fcc La (Fm3̄m, cubic) by PW91 -> electronic density of states near the Fermi level (within about 0.4 eV) 1.618 states/eV per atom